Simulation summary

When Li3InAl2S6 (space group I-4) is calculated with PET-MAD-S 1.6 (machine-learned potential), the formation energy is -1.4 eV/atom.
When CaHf2Pt2 (space group I4/mmm, no. 139) is calculated with MS-B86bl, the formation energy is -0.9 eV/atom.
We ran MS1 on CoMoW2 (space group Ama2, no. 40) and found that its formation energy is 0.1 eV/atom.
We ran vdW-DF3-opt1 on Ge2Pb (space group Imm2, no. 44) and found that its formation energy is 0.2 eV/atom.
When N4TiV2Zr (space group P3m1, no. 156) is calculated with DFT-r2SCAN, the formation energy is -1.4 eV/atom.
When Ti2HfN3 (space group Immm) is calculated with PET-OMat-S (machine-learned potential), the formation energy is -1.8 eV/atom.
We ran DFT-r2SCAN on BaNiPdSi (space group R3m, no. 160) and found that its formation energy is -0.6 eV/atom.
We ran PET-OMat-S (machine-learned potential) on InMgPdTi (space group P4mm, no. 99) and found that its formation energy is -0.4 eV/atom.
We ran PET-OMat-S (machine-learned potential) on Ca3YAl8 (space group P3m1) and found that its formation energy is -0.4 eV/atom.
When LaNRh2Si2 (space group I4/mmm, no. 139) is calculated with rev-vdW-DF2 (remark: doubtful: it includes the strain energy of another functional's geometry), the formation energy is -1.2 eV/atom.
When AsCa2NaRbSb (space group P4mm, no. 99) is calculated with DFT-r2SCAN, the formation energy is -0.9 eV/atom.
When S8SnTiWZr (space group P-1, no. 2) is calculated with DFT-PBEsol, the formation energy is -0.9 eV/atom.
We ran RPA@r2SCAN on TaRuPtPd (space group Pmmm) and found that its formation energy is -0.5 eV/atom.
We ran DFT (LDA) on Ge2TiF8 (space group C2/m) (remark: doubtful: it relaxed to a cell whose proportions differ from the given one's by over 8%) and found that its formation energy is -3.0 eV/atom.
When Mg2Pt3Zr (space group P4/mmm, no. 123) is calculated with r2SCAN+SOC, the formation energy is -0.9 eV/atom.
When TiBiS2 (space group P-6m2) is calculated with rSCAN, the formation energy is -1.1 eV/atom.
When Ag2TeY2 (space group P-6m2, no. 187) is calculated with MACE-MPA-0 (machine-learned potential), the formation energy is -0.7 eV/atom.
We ran DFT-HSE06 on CdMn2O6Sn (space group R3, no. 146) and found that its formation energy is -1.6 eV/atom.
When Cu2Hf3Rh4Zr3 (space group I4/mmm, no. 139) is calculated with DFT (LDA) (remark: doubtful: it includes the strain energy of another functional's geometry), the formation energy is -0.6 eV/atom.
When BiGe2NbO6 (space group R3, no. 146) is calculated with rVV10, the formation energy is -1.7 eV/atom.
When CaS3Sn2 (space group I4/mmm, no. 139) is calculated with PET-OMAD-S (machine-learned potential), the formation energy is -1.0 eV/atom.
When Sr2Sc2O5 (space group C2/m) is calculated with DFT (LDA) (remark: doubtful: it includes the strain energy of another functional's geometry), the formation energy is -3.5 eV/atom.
When CGe3Sn2 (space group Cm, no. 8) is calculated with DFT-r2SCAN, the formation energy is 0.3 eV/atom.
When LaSTe3Tl2Y (space group Pm, no. 6) is calculated with PET-MAD-S 1.6 (machine-learned potential), the formation energy is -1.4 eV/atom.